Simulation summary

With r²SCAN, we obtain for Ga6Ni5 in Immm a spectral extent of optical hyperbolicity of 0.00 eV and a mean imaginary dielectric constant ε₂ due to interband transitions at wavelengths of 800 to 2500 nm of 38.
Calculations on AlCu2Y6 in Immm with r²SCAN yield a spectral extent of optical hyperbolicity of 0.00 eV and a mean imaginary dielectric constant ε₂ due to interband transitions at wavelengths of 800 to 2500 nm of 40.
Calculations on Sn3IrMg3 in P63/mmc with r²SCAN yield a spectral extent of optical hyperbolicity of 0.00 eV and a mean imaginary dielectric constant ε₂ due to interband transitions at wavelengths of 800 to 2500 nm of 48.
Calculations on Zr3Sc5 in Cmmm with r²SCAN yield a spectral extent of optical hyperbolicity of 0.00 eV and a mean imaginary dielectric constant ε₂ due to interband transitions at wavelengths of 800 to 2500 nm of 43.
With r²SCAN, we obtain for Al2RhFe in I4/mmm a spectral extent of optical hyperbolicity of 0.00 eV and a mean imaginary dielectric constant ε₂ due to interband transitions at wavelengths of 800 to 2500 nm of 28.
With r²SCAN, we obtain for RuNb2Ta in P4/mmm a spectral extent of optical hyperbolicity of 0.00 eV and a mean imaginary dielectric constant ε₂ due to interband transitions at wavelengths of 800 to 2500 nm of 58.
With r²SCAN, we obtain for Sn7Cu2Sr3 in Cmmm a spectral extent of optical hyperbolicity of 0.00 eV and a mean imaginary dielectric constant ε₂ due to interband transitions at wavelengths of 800 to 2500 nm of 50.
Calculations on Cu9Ca2Sr in R-3m with r²SCAN yield a spectral extent of optical hyperbolicity of 0.00 eV and a mean imaginary dielectric constant ε₂ due to interband transitions at wavelengths of 800 to 2500 nm of 47.
With r²SCAN, we obtain for SnLa4 in Imma a spectral extent of optical hyperbolicity of 0.00 eV and a mean imaginary dielectric constant ε₂ due to interband transitions at wavelengths of 800 to 2500 nm of 56.
With r2SCAN+rVV10, we obtain for BaPdP2 in Amm2 a spectral extent of optical hyperbolicity of 0.00 eV and a mean imaginary dielectric constant ε₂ due to interband transitions at wavelengths of 800 to 2500 nm of 7.0.
Calculations on BaNiSi3 in Cmcm with r²SCAN yield a spectral extent of optical hyperbolicity of 0.00 eV and a mean imaginary dielectric constant ε₂ due to interband transitions at wavelengths of 800 to 2500 nm of 34.
Calculations on Al3Zn2Ag in Cmc21 with r²SCAN yield a spectral extent of optical hyperbolicity of 0.00 eV and a mean imaginary dielectric constant ε₂ due to interband transitions at wavelengths of 800 to 2500 nm of 55.
Calculations on Al4Pd2Ca in P42/mnm with r²SCAN yield a spectral extent of optical hyperbolicity of 0.00 eV and a mean imaginary dielectric constant ε₂ due to interband transitions at wavelengths of 800 to 2500 nm of 53.
With r²SCAN, we obtain for Zr2MgLa in P4mm a spectral extent of optical hyperbolicity of 0.00 eV and a mean imaginary dielectric constant ε₂ due to interband transitions at wavelengths of 800 to 2500 nm of 51.
Calculations on PtTa in P4/mmm with r²SCAN yield a spectral extent of optical hyperbolicity of 0.00 eV and a mean imaginary dielectric constant ε₂ due to interband transitions at wavelengths of 800 to 2500 nm of 24.
With r²SCAN, we obtain for In4Pd2IrBa in R-3m a spectral extent of optical hyperbolicity of 0.00 eV and a mean imaginary dielectric constant ε₂ due to interband transitions at wavelengths of 800 to 2500 nm of 24.
Calculations on BaAu2SnSi in P4/nmm with r²SCAN yield a spectral extent of optical hyperbolicity of 0.00 eV and a mean imaginary dielectric constant ε₂ due to interband transitions at wavelengths of 800 to 2500 nm of 20.
With r²SCAN, we obtain for LaYPt4In2 in P-6m2 a spectral extent of optical hyperbolicity of 0.00 eV and a mean imaginary dielectric constant ε₂ due to interband transitions at wavelengths of 800 to 2500 nm of 36.
With r²SCAN, we obtain for Sc3CuGa3 in C2/m a spectral extent of optical hyperbolicity of 0.00 eV and a mean imaginary dielectric constant ε₂ due to interband transitions at wavelengths of 800 to 2500 nm of 39.
With r²SCAN, we obtain for Ga2AuRhLa in P4/nmm a spectral extent of optical hyperbolicity of 0.00 eV and a mean imaginary dielectric constant ε₂ due to interband transitions at wavelengths of 800 to 2500 nm of 38.
Calculations on Ni7GeSb2P2 in I4/mmm with r²SCAN yield a spectral extent of optical hyperbolicity of 0.14 eV and a mean imaginary dielectric constant ε₂ due to interband transitions at wavelengths of 800 to 2500 nm of 50.
With r²SCAN, we obtain for Sc3P2Se in I4/mmm a spectral extent of optical hyperbolicity of 0.00 eV and a mean imaginary dielectric constant ε₂ due to interband transitions at wavelengths of 800 to 2500 nm of 2.7.
With r²SCAN, we obtain for Cu2PtIr in R-3m a spectral extent of optical hyperbolicity of 0.00 eV and a mean imaginary dielectric constant ε₂ due to interband transitions at wavelengths of 800 to 2500 nm of 45.
Calculations on CaPd2Zn9 in I41/amd with r²SCAN yield a spectral extent of optical hyperbolicity of 0.00 eV and a mean imaginary dielectric constant ε₂ due to interband transitions at wavelengths of 800 to 2500 nm of 58.
With r²SCAN, we obtain for Zn7Pd2Sc3 in R-3m a spectral extent of optical hyperbolicity of 0.00 eV and a mean imaginary dielectric constant ε₂ due to interband transitions at wavelengths of 800 to 2500 nm of 41.
Calculations on SrAg9Al2 in I41/amd with r²SCAN yield a spectral extent of optical hyperbolicity of 0.00 eV and a mean imaginary dielectric constant ε₂ due to interband transitions at wavelengths of 800 to 2500 nm of 59.
With r²SCAN, we obtain for Ca3ZnAl3Si2 in P-62m a spectral extent of optical hyperbolicity of 0.00 eV and a mean imaginary dielectric constant ε₂ due to interband transitions at wavelengths of 800 to 2500 nm of 23.
With r²SCAN, we obtain for Ni4PdAl5 in P4/mmm a spectral extent of optical hyperbolicity of 0.00 eV and a mean imaginary dielectric constant ε₂ due to interband transitions at wavelengths of 800 to 2500 nm of 6.3.
With r²SCAN, we obtain for SnNi2Ca in P63/mmc a spectral extent of optical hyperbolicity of 0.44 eV and a mean imaginary dielectric constant ε₂ due to interband transitions at wavelengths of 800 to 2500 nm of 8.7.
Calculations on La2IrPd3Ge4 in P4mm with r²SCAN yield a spectral extent of optical hyperbolicity of 0.00 eV and a mean imaginary dielectric constant ε₂ due to interband transitions at wavelengths of 800 to 2500 nm of 40.
With r2SCAN+rVV10, we obtain for BiSnInLa in Pmmm a spectral extent of optical hyperbolicity of 0.00 eV and a mean imaginary dielectric constant ε₂ due to interband transitions at wavelengths of 800 to 2500 nm of 49.
With r2SCAN+rVV10, we obtain for Pt2Te2Se in R-3m a spectral extent of optical hyperbolicity of 0.00 eV and a mean imaginary dielectric constant ε₂ due to interband transitions at wavelengths of 800 to 2500 nm of 49.